DFT results

[LAK on r2SCAN geometries] amorphous Ga-Zn oxide (Ga:Zn = 5:1), H that isn't a hydroxyl's at interstitial H (charge 0; with a neutral H atom or a hole on O) (remark: a learned potential made the glass; such forms are almost never the stable ones): isotropic ¹H hyperfine coupling (mean over 6 sites) = 1161 MHz, isotropic ¹H hyperfine coupling (lowest of 6 sites) = 1071 MHz, isotropic ¹H hyperfine coupling (highest of 6 sites) = 1260 MHz, scatter (1σ) of the isotropic ¹H hyperfine coupling (over 6 sites) = 63 MHz
[DFT-r2SCAN] a-InGaZnO4, H atom (neighbours Ga at 1.73 Å (which has 4 O), In at 2.05 Å (4 O); nearest O at 2.45 and 2.50 Å) at an O vacancy holding one H (charge 0; as H on metal; the missing O was bonded to 1 In, 1 Ga and 1 Zn; nearest metals Ga at 1.9 Å, Zn at 1.9 Å, In at 2.5 Å, Ga at 2.6 Å and In at 2.9 Å) (remark: not checked against measurements; a learned potential made the glass; it may ionize in a larger cell; this form is never the stable one in HSE06): isotropic ¹H hyperfine coupling = 46.7 MHz, principal ¹H hyperfine value (smallest in size) = 42.8 MHz, principal ¹H hyperfine value (middle in size) = 44.5 MHz, principal ¹H hyperfine value (largest in size) = 52.7 MHz
[HSE06 on r2SCAN geometries] non-crystalline In-Zn oxide of metal composition In:Zn = 5:1, H atom (neighbours In at 1.82 Å (which has 6 O), In at 2.24 Å (4 O), In at 2.26 Å (5 O); nearest O at 2.27 and 2.41 Å) at an O vacancy with one H 2.3 Å away (charge 0; as H on metal; the missing O was bonded to 3 In; the metals nearest to the vacant site are In at 1.9 Å, In at 2.1 Å, In at 2.2 Å, In at 2.9 Å and In at 3.3 Å) (remark: not checked against measurements; a learned potential made the glass; it may ionize in a larger cell; this form is never the stable one in HSE06): isotropic ¹H hyperfine coupling = 74.4 MHz, principal ¹H hyperfine value (smallest in size) = 71.6 MHz, principal ¹H hyperfine value (middle in size) = 72.6 MHz, principal ¹H hyperfine value (largest in size) = 79.1 MHz
[LAK on r2SCAN geometries] In-Ga-Zn oxide (amorphous, 5:1:6 metal atomic ratio), H atom (neighbours In at 1.88 Å (which has 4 O), In at 2.01 Å (5 O), In at 2.15 Å (5 O); nearest O at 2.45 and 2.54 Å) at an O vacancy with one H 3.5 Å away (charge 0; as H on metal; the missing O was bonded to 3 In; the metals nearest to the vacant site are In at 2.0 Å, In at 2.3 Å, In at 2.5 Å, In at 2.8 Å and Zn at 3.4 Å) (remark: not checked against measurements; a learned potential made the glass; it may ionize in a larger cell; this form is never the stable one in HSE06): isotropic ¹H hyperfine coupling = 17.8 MHz, principal ¹H hyperfine value (smallest in size) = 16.6 MHz, principal ¹H hyperfine value (middle in size) = 16.9 MHz, principal ¹H hyperfine value (largest in size) = 19.7 MHz